PBE0-D3(BJ)//ωB97X-D3(BJ) gives the gas-phase ligand exchange MoO2I2 + Al(C2H5)3 → MoO2(C2H5)I + Al(C2H5)2I (remark: not checked against measurements) an activation enthalpy ΔH‡ at 298 K for the singlet pathway from isolated reactants of -47.0 kJ mol⁻¹.
ωB97M-V/SMD//B3LYP-D4 predicts that the aqueous oxidation of the Si-P bond of Si(OH)3-PH2 (a cluster model of phosphorus-doped silicon) by peracetic acid (pathway other than the lowest located, oxidation via two or more elementary steps, 3 additional waters treated explicitly, 1 molar etchant) (remark: this method missed its lab check) has an activation free energy at 25 °C (largest rise from the reactants or any earlier minimum) of 91.2 kJ mol⁻¹.